| Formula | Space group | System | Method | Remark | Result |
|---|---|---|---|---|---|
| B2 CuSc | - | r2SCAN structure | HSE06 + Boltzmann transport with a constant mean free path | the same calculation in r2SCAN missed its lab check | Hall carrier concentration nH at 295 K (from the magnitude of the mean RH) 20.1 ×10²² cm⁻³; μH/λ at 295 K (mean free path λ in nm) 0.346 cm2/V·s |
| noncrystalline SiO₂ surface with 4.1 OH per 100 Å² | - | etch step (*O)3Si(OH) + H2O(g) + NH3(g) → (*O)2Si(OH)2 + *OH + NH3(g) (H2O breaking the Si-O back bond, with NH3 as the proton's relay), at the Si that starts bonded to O at 1.59, O at 1.62, O at 1.64 and O at 1.65 Å, whose 1.62 Å bond breaks, 1.45 nm² cell | HSE06-D3(BJ)//r²SCAN+rVV10 | not checked against measurements; one patch of a glass that a learned potential made; one site of one small amorphous model; the surface is metastable, as it has a lower form | ΔE_ads of the co-adsorbed reactant pair (negative if favorable) -1.57 eV; energy of the separated products relative to the separated reactants 0.22 eV; E(separated products) − E(separated reactants) at the best site found -1.27 eV; ΔE_rxn from isolated reactants to adsorbed products (before desorption) -0.59 eV |
| hafnia | Pca2₁ | F on the O site, on the 4a site with 3 Hf + 1 O neighbours at a mean 2.21 Å | hybrid DFT (HSE06) | the host's gap may be too narrow; this method missed its lab check | trap level Et − Ev (−/+) 5.54 eV; trap depth Ec − Et (−/+) 0.54 eV |
| SiI3N(C(CH3)(NCH(CH3)2))(CH(CH3)2) adsorbed on Co/Si-terminated CoSi(100) | - | - | detailed balance with unit sticking on optB88-vdW//rev-vdW-DF2 | the same calculation in rev-vdW-DF2 missed its lab check on binding energies; an adsorbate has partly split; a lower, chelated state may have been missed | lg(k_des/s⁻¹) at T = 200 °C -8.8; lg(k_des/s⁻¹) at T = 300 °C -4.0; lg(k_des/s⁻¹) at T = 400 °C -0.7 |
| AlH(CH₃)Cl adsorbed on the Al/Ni termination of NiAl(110) | - | - | optB88-vdW//rev-vdW-DF2 | the same calculation in rev-vdW-DF2 missed its lab check on binding energies | ΔG_ads (harmonic approximation, 200 °C, 10 Pa) -0.55 eV; ΔG_ads (harmonic approximation, 300 °C, 10 Pa) -0.29 eV; ΔG_ads (harmonic approximation, 400 °C, 10 Pa) -0.03 eV |
| F on O's site in a stack of amorphous HfO2 between TiN(001) electrodes with 5.2 more O per nm² | - | 5.2 Å from the electrode's outer plane at interface 1, in the amorphous HfO2, at a site bonded to 3 Hf, 8.6×10¹³ per cm² | DFT (r2SCAN) | one site in one model; not checked against measurements | defect formation energy at the electrode Fermi level, referenced to F₂ and O₂ molecules -1.03 eV |
| 4H-SiC | P63mc | Rh on C's site, 4H polytype, quasi-cubic (k) C site, charge +1 | r²SCAN + T-matrix | not checked against measurements; the defect's scattering is probably a little low; a weak resonance can come from the cell's size | ν_res for phonon scattering 2.3 THz |
| the reaction CHCHCCH* → CHCHC* + CH* on Ni/Si-terminated NiSi(010) (axes b < a < c) | - | - | r²SCAN+rVV10//rev-vdW-DF2 | the same calculation in rev-vdW-DF2 missed its lab check; a much lower path may exist | Ea from the adsorbed reactant 1.85 eV |
| rutile stannic oxide | P4₂/mnm | O monovacancy, charge +1, spin 1/2, about C2v symmetry, nucleus: O with 3 Sn at 2.05 to 2.12 Å, 2.05 Å from the atom with the most spin | r²SCAN on HSE06 geometries | - | ¹⁷O quadrupolar coupling constant CQ 7.59 MHz; atomic spin population (Voronoi partitioning) 0.078 electrons |
| gas-phase ion-pair formation e⁻ + GeCl3(Me-amd) → GeCl3⁻ + Me-amd⁺ (rearranged) + e⁻ | - | Me-amd: N,N'-dimethylacetamidinato | B2GP-PLYP-D3(BJ)//ωB97X-D3(BJ) | not checked against measurements | thermochemical threshold Eth(0 K) 7.83 eV |
| dissociative electron attachment to gas-phase TeF₆ yielding F⁻ and TeF₅ | - | - | PBE0-D3(BJ)//ωB97X-D3(BJ) | not checked against measurements | thermochemical threshold Eth(0 K) 0.80 eV |
| gaseous GaF2I | - | name: difluoroiodogallium | ωB97M-V//ωB97X-D3(BJ) | - | iodine 5p content of the orbital vacated by vertical electron removal 95 %; r_rms (ionized orbital, vertical ionization) 1.5 Å |
| the gas-phase dissociation PhOMe⁺ → Ph⁺ + OCH3 | - | parent molecule: anisole | ωB97M-V//ωB97X-D3(BJ) | not checked against measurements | D(0 K) 4.31 eV |
| the aqueous reaction SiH(NH2)2(NHSiH3) + H2O → SiH3(NH2) + SiH(OH)(NH2)2 | - | undissociated molecules at 1 mol/L in pure water, no explicit solvent | r²SCAN-D4/SMD//B3LYP-D4 | checked against only a few measurements | reaction Gibbs energy ΔrG at 25 °C -42.8 kJ mol⁻¹ |
| amorphous multicomponent oxide with In, Ga and Zn cations in a mole ratio of 3:2:1 | - | O atom (bonded to 4 In; 3.18 Å from the defect) at interstitial H (charge +1; as a hydroxyl; nearest metals In at 2.4 Å, In at 2.6 Å, Ga at 2.6 Å, Ga at 2.6 Å and Zn at 2.7 Å) | DFT (r2SCAN) | such values missed their lab check; a learned potential made the glass; the sign means little, as η is near 1 | oxygen-17 quadrupolar coupling C_Q -2.11 MHz; electric-field-gradient (EFG) asymmetry η 0.92 |
| amorphous InGaZnO4 of low density (5.53 g/cm³) | - | Zn atom (bonded to 4 O; 2.99 Å from the defect) at an O vacancy holding one H (charge +1; as H on metal; the missing O was bonded to 2 In and 1 Zn; nearest metals In at 1.9 Å, In at 2.0 Å, In at 3.2 Å, Zn at 3.4 Å and In at 3.4 Å) | HSE06 on r²SCAN geometries | such values missed their lab check; a learned potential made the glass; includes a lasting rearrangement of the glass | ⁶⁷Zn quadrupole coupling C_Q (eQV_zz/h) -13.6 MHz |